Computed values

We ran SCAN0 on Sc2InAl3N6 [P-3m1] (+1.6% biaxial strain in the (0001) plane) and found that its calculated minimum direct band gap is 4.396 eV, its total energy per atom referenced to zero strain is 9.101 meV atom⁻¹ and its average in-plane stress (tensile positive) is 9.370 GPa. We ran HSE12s on Zn₅CaS₄Te₂ [No. 156] and found that its calculated minimum direct band gap is 1.048 eV. We ran LDA on ordered Sn₀.₅Si₀.₅HfO₄ [No. 65] (in the unit cell of SnGe₂SiO₈) and found that its calculated minimum direct band gap is 2.415 eV. We ran PBEsol+D3(BJ) on Al₆P₅As [No. 21] (uniaxial strain ∥ [010]: +0.8%) and found that its calculated minimum direct band gap is 1.375 eV. When ordered AgGaSe₁.₅Te₀.₅ [No. 5] is calculated with HSE06, the calculated minimum direct band gap is 1.323 eV. We ran RS-DDH on ordered Cs₀.₂₅K₀.₂₅Rb₀.₅MgP [No. 107] and found that its calculated minimum direct band gap is 2.648 eV. We ran HSE06 on barium zincate [No. 63] (5 GPa) and found that its calculated minimum direct band gap is 4.045 eV. We ran HSE06 on AlRbCs₂Cl₆ [No. 225] and found that its calculated minimum direct band gap is 6.074 eV.